When a neutral vacancy on the titanium sublattice in TiNbW4N6 (space group Pmm2) (simulation box of 48 atoms) is calculated with r²SCAN+SOC, the electronic density of states near the Fermi level (within about 0.4 eV) is 0.349 states/eV per atom. When SrGe2Sb2 (space group C2/m) is calculated with N12, the GH is 27.55 GPa, the Hill Young's modulus EH is 67.28 GPa, the polycrystalline Poisson's ratio ν (Hill average) is 0.221, the speed of sound (longitudinal, polycrystalline) is 3.647 km/s, the transverse acoustic velocity vT in polycrystalline form is 2.182 km/s and the elastic Debye temperature θD is 238.6 K. We ran PET-OMat-S (machine-learned potential) on an iron substitutional on copper in Cu2Al3 (space group P-3m1) (substitution level 1/12) and found that its energy of substitution is -1.24 eV. When the (110) surface of Ti3Cu (space group P4/mmm) (6.1 Å film) is calculated with PET-OMat-S (machine-learned potential), the surface energy is 1.70 J/m2. We ran PET-MAD-S 1.6 (machine-learned potential) on Cu4Al4S4Te3Se (space group Pm) and found that its bulk modulus K is 62 GPa. We ran AM05 on the (100) surface of La2PdO2 (space group I4/mmm) (7.9 Å film) and found that its IP is 2.18 eV. When BaMgPb (space group P4/nmm) is calculated with HSE06, the electronic density of states near the Fermi level (within about 0.4 eV) is 0.127 states/eV per atom. When the Nb6VPd (100) surface (space group I4/mmm) (t_film = 9.1 Å) is calculated with PBEsol, the electronic density of states near the Fermi level (within about 0.2 eV) is 1.104 states/eV per atom. When the Hf3NbC2Si2 (11-20) surface (space group P3m1) (t_film = 8.0 Å) is calculated with r²SCAN+rVV10 (remark: doubtful: it includes the strain energy of another functional's geometry), the surface energy is 2.52 J/m2. When the (010) surface of Pb5CdSe6 (space group C2/m) (19.1 Å film) is calculated with BLYP (remark: doubtful: it includes the strain energy of another functional's geometry), the surface energy is 0.20 J/m2. We ran PBEsol on KLiCrO4 (space group I-4) and found that its frequency of the lowest Γ-point optical mode (negative values denote imaginary frequencies) is 40.74 cm^-1. We ran r2SCAN on an aluminum substitutional on gallium (3-fold site) in MoGa3 (space group P42/mnm) (substitution level 1/24) and found that its calculated HOMO-LUMO gap is 0.189 eV. We ran r2SCAN on a silicon substitutional on aluminum in Sc3AlN4 (space group P2/m) (substitution level 1/4) and found that its calculated largest Eg near the Fermi energy is 0.750 eV and its calculated HOMO-LUMO gap is 0.000 eV. When NpOSe (space group P4/nmm) is calculated with PBEsol, the magnetic moment is 1.00 μ_B/atom. When the (001) surface of TaSn (space group P213) (10.8 Å film) is calculated with r²SCAN+SOC, the surface energy is 1.43 J/m2. We ran PBEsol on a neutral vacancy on the selenium sublattice in In2Se (space group P63/mmc) (simulation box of 24 atoms) and found that its electronic density of states near the Fermi level (within about 0.4 eV) is 0.370 states/eV per atom. When the Ag2Cu7 (11-20) surface (space group P-31m) (t_film = 9.1 Å) is calculated with HSE06, the electronic density of states near the Fermi level (within about 0.2 eV) is 0.240 states/eV per atom. When KAlS2 (space group C2) is calculated with r2SCAN, the lattice parameter a is 12.12 Å, the b-axis lattice constant is 7.044 Å and the unit-cell parameter c is 5.830 Å. We ran r2SCAN on the Cd3HgTe4 (11-20) surface (space group P3m1) (t_film = 4.6 Å) and found that its surface energy is 0.19 J/m2. We ran DD-r²SCANH on Sr2CuAsO (space group P21/m) and found that its calculated VBM–CBM gap is 1.65 eV. We ran PET-OMat-S (machine-learned potential) on a neutral scandium-on-copper antisite in ScPdCu (space group Cmcm) (vs. pure elements, 36 atoms/cell) and found that its formation energy E_f is -0.24 eV. We ran rSCAN on Ba4AgP (space group P2/m) and found that its electronic density of states near the Fermi level (within about 0.4 eV) is 0.965 states/eV per atom. When a neutral vacancy on the mercury sublattice in HgP2 (space group P-3m1) (P-rich environment, 27 atoms per supercell) is calculated with PET-MAD-S 1.6 (machine-learned potential) (remark: doubtful: it includes the strain energy of another functional's geometry), the formation energy E_f is 0.23 eV. We ran r2SCAN on Sc2BiS (space group R-3m) and found that its ΔHf is -1.42 eV atom⁻¹.